Computed values

In4AlN2As3 (P1), neutral As vacancy (site 1 of 3), 30-atom cell by DFT (r2SCAN) => near-Fermi-level density of states (DOS, window half-width ≈ 0.4 eV) 0.134 states/eV per atom
Ca2IrNi4Sb3 (C222) by r2SCAN+SOC => near-Fermi-level density of states (DOS, window half-width ≈ 0.4 eV) 0.790 states/eV per atom
CaIrFeGe₂ (I4̄m2) by hybrid DFT (HSE06) => near-Fermi-level density of states (DOS, window half-width ≈ 0.4 eV) 0.309 states/eV per atom, spin polarization near the Fermi level 18.16 %, largest single-site spin moment (m_max) 3.202 Bohr magnetons
Mg₁₁YCu (C2/m), neutral Cu-on-Mg antisite defect (next to 1 Cu, 12 Mg and 1 Y), supercell of 52 atoms by hybrid DFT (HSE06) => near-Fermi-level density of states (DOS, window half-width ≈ 0.4 eV) 0.424 states/eV per atom
TaVGe (Pnma), Zr atom occupying a vanadium lattice site, Zr doping level: 12.5% by mBEEF => near-Fermi-level density of states (DOS, window half-width ≈ 0.4 eV) 0.416 states/eV per atom
L10 VIr (P4/mmm), Sn atom occupying an Ir lattice site, substituted fraction x = 1/16 by DFT-PBEsol => near-Fermi-level density of states (DOS, window half-width ≈ 0.4 eV) 0.948 states/eV per atom
anti-ThCr2Si2-type La₂BiO₂, S atom occupying an O lattice site, substituted fraction x = 1/10 by optPBE-vdW => near-Fermi-level density of states (DOS, window half-width ≈ 0.4 eV) 0.202 states/eV per atom
ordered Ta₀.₅Nb₀.₅SiP (P4mm), C atom occupying a P lattice site (next to 4 Nb, 4 P and 1 Ta), substituted fraction x = 1/16 by TM => near-Fermi-level density of states (DOS, window half-width ≈ 0.4 eV) 0.238 states/eV per atom
RhPt4Pd7 (P-3m1) by r2SCAN+SOC => near-Fermi-level density of states (DOS, window half-width ≈ 0.4 eV) 1.537 states/eV per atom
AgCu₈Se₆ (R3̄), neutral Cu interstitial, supercell of 30 atoms by hybrid DFT (HSE06) => near-Fermi-level density of states (DOS, window half-width ≈ 0.4 eV) 0.371 states/eV per atom
ordered SnS₀.₅Se₀.₅Te (C2/m) by r2SCAN+SOC => near-Fermi-level density of states (DOS, window half-width ≈ 0.4 eV) 0.233 states/eV per atom
Sc₃RuAl₂ (P4/mmm), Fe atom occupying a Ru lattice site, substituted fraction x = 1/4 by DFT (r2SCAN) => near-Fermi-level density of states (DOS, window half-width ≈ 0.4 eV) 0.361 states/eV per atom